Calculated properties

Compound; Symmetry; Case; Method; Remark; MLIP-BTE ⟨κ_lat⟩ at 300 K [W m-1 K-1]; BTE-calculated κ_latt in the direction of easiest heat flow at 300 K (ML interatomic potential) [W m-1 K-1]; LTC in the most thermally resistive direction at 300 K from the phonon Boltzmann equation with MLIP force constants [W m-1 K-1]; MLIP-based Boltzmann-transport lattice thermal conductivity anisotropy (highest/lowest direction) at 300 K; κ_L,avg (300 K, isotopically pure, BTE, MLIP) [W m-1 K-1]; aa component of the lattice thermal conductivity tensor at 300 K (phonon Boltzmann equation, ML interatomic potential) [W m-1 K-1]
Mo2MgO4; Fd-3m; temperature: 300; Boltzmann equation in PET-OMat, on a structure that the potential relaxed and DFT didn't; without scattering by spins; 42.86; 42.86; 42.86; 1.00; 45.78; 42.86